Calculated properties

According to rev-vdW-DF2//r²SCAN+rVV10, the etch step (*Ge)2GeI2 + I2(g) → (*Ge)GeI3 + *GeI (I2 breaking the Ge-Ge back bond; once the site has reacted with 1 HI) on Ge(111) with one H on each top Ge atom (1.25 nm² cell) (remark: r2SCAN+rVV10 missed its lab check on barriers; a lower path may exist; other bonds change too) has an activation energy from the adsorbed state of 1.19 eV, a transition state energy with respect to the separated reactants of 0.56 eV and an overall energy barrier (largest energy rise from any state to any later state) of 1.19 eV.

At the HSE06 on r²SCAN geometries level, an In atom (bonded to 6 O at 2.07 to 2.33 Å) in amorphous In-Ga oxide (In:Ga = 1:5) (defect-free, quenched sample 4) (remark: such values missed their lab check, which had only other elements; a learned potential made the glass; the sign means little, as η is near 1) shows a QCC C_Q for In-115 of 199 MHz.

At the r²SCAN+rVV10 level, the reaction Si-Si + HCl → Si-Cl + H-Si of one molecule with one Si-Si bond in Si44O66 model of amorphous SiOₓ with x = 1.5 (at one 2.42 Å bond picked for a low product, with the attacked Si bonded to 2 O and 2 Si, and the leaving Si to 2 O and 2 Si at angles of 102°, 111° and 117° to the bond) (remark: the glass is a bond-switching model) shows a ZPE(pre-reaction complex) − ZPE(free molecule) − ZPE(empty glass) of 0.06 eV and a zero-point energy correction to the reaction energy (relative to the free gas and the empty glass) of 0.09 eV.

At the harmonic transition-state theory on r²SCAN+rVV10//rev-vdW-DF2 level, the surface reaction CH3CH2OH_ads → CH2CH2OH_ads + H_ads on Ru(0001) with 5.9 × 10¹⁴ cm⁻² of preadsorbed CH3 (1.02 nm² cell) (remark: the same calculation in rev-vdW-DF2 missed its lab check on clean surfaces' barriers) shows a log10 of the forward rate constant in s⁻¹ at 200 °C of 5.4, a log10 of the forward rate constant in s⁻¹ at 300 °C of 6.5, a log10 of the forward rate constant in s⁻¹ at 400 °C of 7.3, a log10 of the backward rate constant in site⁻¹ s⁻¹ at 300 °C and unit coverages of 4.8 and a log10(reaction probability per collision from the gas) at 300 °C, site blocking by the layer ignored of -5.6.

At the DFT-HSE06 level, S on Si's site next to interstitial N in diamond cubic Si (Fd-3m) (charge 0, spin 1/2, about Cs symmetry, nucleus: Si with 1 S at 2.34 Å and 3 Si at 2.34 to 2.36 Å, with the most spin, mean of 2 alike) (remark: the cell is far too small for this state; the isotropic part lacks core polarization) shows an isotropic ²⁹Si hyperfine parameter A_iso of -42.2 MHz and an anisotropic ²⁹Si hyperfine constant b (A∥ = a + 2b) of -8.05 MHz.

At the DFT-r2SCAN level, Ge on Zn's site in zinc-blende ZnS (F-43m) (net spin 0 μB at charge +2 and 1 μB at charge +1) (remark: from an extrapolated curve; such barriers missed their lab check, and real ones can be far lower) shows a ΔEb for electron capture, q = +2 (classical, from potential energy curves along the configuration coordinate) of 0.28 eV.

According to harmonic transition-state theory on RPBE//rev-vdW-DF2, the reaction CH3OH* → CH3O* + H* on Rh(211) precovered with 5.6 Cl per nm² (1.07 nm² cell) (remark: any barrier to entering the layer is left out) has a log10(reaction probability per collision from the gas) at 300 °C, site blocking by the layer ignored of -12.5.

At the r²SCAN on HSE06 geometries level, the H-Zn pair (H_i–Zn_Al) in corundum (aluminium oxide) (charge +2, spin 1, about C1 symmetry, nucleus: Al with 6 O at 1.83 to 2.02 Å, 2.0 Å from the atom with the most spin) (remark: the isotropic part lacks core polarization) shows a ²⁷Al isotropic hyperfine coupling constant of -12.0 MHz and a ²⁷Al anisotropic hyperfine constant b (A∥ = a + 2b) of -0.39 MHz.

At the PBEsol ΔSCF on HSE06 geometries level, a Ge atom (bonded to 3 Si at 2.40 to 2.48 Å; 2.0 Å from the defect's centre; 7.4 Å into the Si0.75Ge0.25 from the Si0.75Ge0.25/SiO2 interface at the channel's lower face) at a Si vacancy (charge -1; spin moment 1 μB; 7.3 Å into the Si0.75Ge0.25 from the Si0.75Ge0.25/SiO2 interface at the channel's upper face) in a stack of HfO2/SiO2 on Si0.75Ge0.25(001) strained to Si (remark: atoms' shifts narrowly missed their lab check; one small model of the interface; the alloy is an ordered stand-in; the mean of any spin-split line) shows a shift in the germanium 2p core-electron binding energy from its mean inside the pristine Si0.75Ge0.25 of -0.85 eV.

According to PBEsol on HSE06 geometries, Ag on Ga's site in wurtzite GaN (P63mc) (charge +1, spin 3/2, about C3v symmetry, nucleus: Ag with 4 N at 2.14 Å, part of the defect and with the most spin) (remark: transition-metal guests' couplings missed their lab check; the orbital term is left out, and may be large) has an anisotropic ¹⁰⁷Ag hyperfine constant b (A∥ = a + 2b) of -0.41 MHz.

At the PBEsol (partly with r²SCAN force constants) + T-matrix level, substitutional Pd in diamond (carbon) (charge -1, 3 unpaired electrons) (remark: not checked against measurements; leaves out scattering by the defect's spin or reorientation; from a small supercell, whose images affect the defect strongly) shows a minimum resonant phonon-scattering frequency, sharp or broad, from the phase shifts δ(ω) of 5.5 THz.

According to DFT-HSE06, a Zn-on-Al substitution in 2H-aluminum nitride (charge +1, spin 1, about Cs symmetry, nucleus: Zn with 4 N at 1.92 to 2.15 Å, part of the defect, 2.12 Å from the atom with the most spin) (remark: the isotropic part lacks core polarization) has a ⁶⁷Zn isotropic hyperfine interaction A_iso of -68.8 MHz and an axial hyperfine parameter b(⁶⁷Zn) (where A∥ = a + 2b) of -2.17 MHz.

According to HSE06 ΔSCF on r²SCAN geometries, the metal atom (of those within 4 Å) whose 1s level changes most at interstitial H (charge +1) in low-density non-crystalline InGaZnO4 (mass density 5.53 g/cm³) (remark: not checked against measurements; a learned potential made the glass; without the cell's charged background, about 0.2 eV higher per unit of positive charge; some sites include a lasting rearrangement of the glass) has a lowest shift in In 3d core-electron binding energy (ΔCEBE) among 12 indium sites, measured from the indium mean in the defect-free film of -0.30 eV, an In 3d BE shift vs. the defect-free film's In mean (highest of 12 sites occupied by In) of 0.77 eV and a mean In 3d binding energy of the 8 sites bound to 5 O minus that of all In atoms in the defect-free film of 0.43 eV.

At the DFT-r2SCAN level, an In atom (bonded to 6 O; 2.88 Å from the defect) at interstitial H (charge -1; as H on metal; nearest metals In at 1.7 Å, Ga at 2.4 Å, Ga at 2.9 Å, In at 2.9 Å and In at 3.2 Å) in In-Ga-Zn oxide (amorphous, 3:1:1 metal atomic ratio) (remark: such values missed their lab check, which had only other elements; a learned potential made the glass; usually not the lowest form at this charge) shows a QCC C_Q for In-115 of 276 MHz and a quadrupolar asymmetry parameter ηQ of 0.15.

At the r²SCAN+rVV10 level, the band of the bend of OH bonded to Si (mixed with the Si-O stretch of OH bonded to Si; one mode per cell) at the reacting site before the step O-Hf(C5H5)(NMe2)(OH)* + H2O → O-Hf(C5H5)(OH)2* + HNMe2 (earlier: HfCp(NMe2)3 binds at O-H and loses NMe2 as HNMe2, then H2O replaces the grafted group's NMe2 with OH, releasing HNMe2) on hydroxylated α-cristobalite SiO2(101) (single silanols, 4.9 OH/nm²) (1.6 nm² cell) (remark: not checked against measurements) shows an integrated IR absorption intensity per cell, polarised along the surface normal of 87 km/mol.

According to DFT-r2SCAN, He bound to the W vacancy in WN (tungsten mononitride) (Pm-3m) (He next to 4 N) (remark: not checked against measurements) has a vacancy trapping energy of interstitial helium neglecting zero-point energy (positive when trapping is favorable) of 0.26 eV and an interstitial He–vacancy binding energy including zero-point energy (positive = attractive) of 0.29 eV.

According to r²SCAN+rVV10, a top Sn atom (originally bonded to 6 F) carrying 2 H (the surface has 2 F fewer) on SnF4 (001) surface (1.65 nm² cell) (remark: a state may be metastable) has a Bader charge of the Sn atom of 2.17 e, a Q_Bader(ligands, total) of -0.48 e, an outward shift of the Sn atom of 0.08 angstrom, a length of the shortest bond between Sn and a surface atom of 2.13 angstrom and a number of surface atoms still bonded to the Sn atom of 4.

At the ωB97M-V/C-PCM//B3LYP-D4 level, the aqueous cleavage of the Zn-O bond of Zn(OH)(H2O)2-OZn(OH)(H2O)2 (a cluster model of an oxide of In, Ga, Zn or Sn, such as IGZO or ITO) by HF with H3O⁺ (3 further explicit waters, etchant at 1 mol/L, its parts already together, a path on which the metal first binds the new group) (remark: this method missed its lab check; the change with temperature is unreliable; the metal has fewer neighbors than in many solids, so may react far more easily than its film; the metal may hold too few waters; ωB97M-V's barriers on metals are below measured ones; forms with a further bridge, which can be much lower, were left out) shows a lg(k/s⁻¹) per bond from Eyring theory at 80 °C and c(preassociated etchant) = 1 mol/L of 7.7.

At the r²SCAN ΔSCF on r²SCAN+rVV10 geometries level, an Al atom (in C4H10AlO; bonded to O and C, and to Si of the surface) of the adsorbed product of the step Si-H* + AlMe2(OiPr) → Si-AlMe(OiPr)* + CH4 on Si0.5Ge0.5(100)-2×1 with 1 ML of H (one on every dimer atom) (coverage 0.82 per nm²) (remark: not checked against measurements; one random arrangement of the alloy; the product may have lower forms) shows an Al 2p3/2 core-level shift relative to Al bonded to O and 2 C in gas-phase AlMe2(OiPr) of -1.34 eV, an initial-state part of the Al 2p3/2 shift (relative to Al bonded to O and 2 C in gaseous AlMe2(OiPr)) of 0.80 eV and a core-hole screening contribution to the Al 2p3/2 shift relative to Al bonded to O and 2 C in gaseous dimethylaluminium isopropoxide of -2.14 eV.

At the level of a mean-field microkinetic model on rev-vdW-DF2 (worse than guessing on published processes), thermal ALD of CuAl2 on Al-terminated θ-CuAl2(001) from Cu(acac)2, then Al(CH3)3 (doses: 10 Pa for 2 s then 100 Pa for 10 s, with 5 s purges, acac: acetylacetonate) (remark: this model missed its lab check; the precursor already loosens a ligand as it lands; the model has no sink for the precursor's carbon, so any that stays limits growth; saturation is unsure, as dense layers rebuild the surface; no growth of CuAl2, with solid Al2O3 favoured; that may be false, as this functional puts deposition too far uphill) shows a net per-cycle Al growth at 100 °C of 0.00 atoms/nm² and a net per-cycle Cu growth at 100 °C of 0.0050 atoms/nm².

According to DFT-r2SCAN, an In atom (bonded to 6 O at 2.10 to 2.39 Å) in amorphous In-Ga-Zn oxide (In:Ga:Zn = 5:1:3) (defect-free, quenched sample 6) (remark: such values missed their lab check, which had only other elements; a learned potential made the glass; the sign means little, as η is near 1) has a QCC C_Q for In-115 of -180 MHz and a quadrupolar asymmetry parameter ηQ of 0.99.

At the r²SCAN on HSE06 geometries level, the Sn-Fe pair (Sn_Ga–Fe_Ga) in monoclinic gallia (charge +1, spin 5/2, on the Ga site with 6 O at a mean 2.00 Å and the Ga site with 6 O at a mean 2.00 Å, about C1 symmetry, nucleus: O with 2 Ga at 1.84 to 1.95 Å and 1 Fe at 1.93 Å, 1.93 Å from the atom with the most spin) shows a ¹⁷O quadrupole coupling constant of 3.94 MHz and a spin density integrated over the atom's Voronoi cell of 0.176 electrons.

According to r²SCAN+rVV10//rev-vdW-DF2, H2O* dissociation to OH* and H* on the Ir(111) surface at a Cp precoverage of 1.9 nm⁻² (1.61 nm² cell) (remark: the same calculation in rev-vdW-DF2 missed its lab check on clean surfaces' barriers; the layer has a lower arrangement that the search missed; counts from the reactant's rearranged layer; the top may be too high, as its layer is in a higher form than the reactant's) has a reverse barrier height, Eb,rev, from products at infinite separation on the surface of 0.88 eV and a TS energy vs. gas-phase reactant of 0.25 eV.

At the DFT-PBEsol level, perovskite-type BaTiO3 with 1 W on the Ti sublattice and 1 vacancy on the Ba sublattice per 8 formula units (lowest arrangement found, stress-free, space group R3m, pseudocubic axes a ≤ b ≤ c, single domain at 0 K and fixed strain) (remark: the same calculation in r2SCAN+rVV10 missed its lab check; the cell is polar, so this may be a frozen ferroelectric's response) shows a smallest principal value of the zero-frequency dielectric tensor of 90.0, an intermediate principal static dielectric constant of 116 and a largest principal static dielectric constant of 116.

According to B3LYP-D4/C-PCM with no outer waters, [Cr(C2H6NO)(H2O)4]²⁺(aq) (octahedral, quartet, ligand bound by 1 alcohol O and 1 amine N; ligand, in any protonation state: ethanolamine) has a bond distance d(O–H) for the H with the most positive atomic charge of 0.973 angstrom, a zero-point vibrational energy of 500.0 kJ mol⁻¹ and a Cr coordination number of 6.

According to HSE06 on r²SCAN geometries, an In atom (bonded to 5 O; 3.45 Å from the defect) at an O vacancy (charge +2; the missing O was bonded to 1 In and 2 Zn; nearest metals Zn at 2.2 Å, In at 2.2 Å, Zn at 2.2 Å, Zn at 2.5 Å and Zn at 2.8 Å) in amorphous ternary oxide containing indium and zinc in a mole ratio of 1 to 3 (remark: such values missed their lab check, which had only other elements; a learned potential made the glass) has a QCC C_Q for In-115 of 300 MHz.

At the rev-vdW-DF2 level, Zn adatom on Mo(110) precovered with 14.3 Zn atoms per nm² (1.75 nm² cell) shows a net atoms-in-molecules (AIM) charge of the adsorbate of 0.01 e, an adsorption-induced work function shift Δφ of -0.11 eV and a highest harmonic wavenumber of the adsorbate of 106 1/cm.

At the RPBE on r²SCAN+rVV10 geometries level, a short-circuited NiSi2(111)/Al0.86B0.14N(0001)/NiSi2(111) capacitor with a wurtzite film and Si-terminated electrodes (8 cation planes thick, ordered alloy with zigzag chains of the rarer cation, fluorite-type NiSi2 strained to fit the film, abrupt single-domain model) (remark: the same calculation in HSE06 missed its lab check; the electrode is strained by up to 5.8%; an electrode reconstructed) shows an n-type Schottky barrier with polarisation pointing away from the interface of 1.83 eV, an electron Schottky barrier height with polarization pointing toward the interface of 2.47 eV, a Schottky barrier for holes ΦBp (P away from the contact) of 2.78 eV and a hole Schottky barrier height with polarization pointing toward the interface of 2.15 eV.

At the level of a mean-field microkinetic model on rev-vdW-DF2 (worse than guessing on published processes), thermal ALD of TiAl on Al-terminated γ-TiAl(110) from Ti(N(CH3)2)3Cp, then Al(CH3CH(CH2)CH3)3 (doses: 10 Pa for 2 s then 100 Pa for 10 s, with 5 s purges) (remark: this model missed its lab check; the model has no sink for the precursor's carbon, so any that stays limits growth; saturation is unsure, as dense layers rebuild the surface; the cycles deposit an excess of the co-reactant's metal; the co-reactant alone keeps depositing its own metal; not yet steady) shows a net per-cycle Al growth at 200 °C of 2.1 atoms/nm² and a net per-cycle Ti growth at 200 °C of 0.040 atoms/nm².

According to PBEsol ΔSCF on r²SCAN+rVV10 geometries, a surface O atom (bonded to 4 La; 3.4 Å below the adsorbate-free surface's top heavy atom) beside reacted SiCl4 (split into Cl3Si (on O) and Cl (on La)) on hydroxylated hexagonal La2O3(0001), with 10.0 OH per nm² (coverage 0.83 per nm²) (remark: its lab check passed, but had no case like this; one of several forms of this termination; the surface is metastable, as it has a lower form; the substrate's O line converged slowly; other products may be lower; a little less sure, as it converged slowly) has an O 1s core-level shift with respect to the substrate line of -0.48 eV.

At the r²SCAN on HSE06 geometries level, the H-Y pair (H_i–Y_Hf) in ferroelectric orthorhombic hafnium dioxide (charge +1, spin 1/2, about C1 symmetry, nucleus: O with 3 Hf at 2.08 to 2.18 Å and 1 Y at 3.06 Å, 2.72 Å from the atom with the most spin) (remark: the electron may be partly the host's own) shows a ¹⁷O quadrupole coupling constant of 0.75 MHz and a spin density integrated over the atom's Voronoi cell of 0.069 electrons.

According to rev-vdW-DF2, Re2 cluster adsorbed on monolayer MoTe2 (lowest form found, unreacted with the surface) (remark: the same calculation in r2SCAN+rVV10 missed its lab check; rests on an intact structure that is metastable against reacting with the surface) has an energy per atom above the bulk-metal reference of 4.91 eV and a per-atom atomization energy of the supported cluster, to free atoms and the bare surface of 3.17 eV.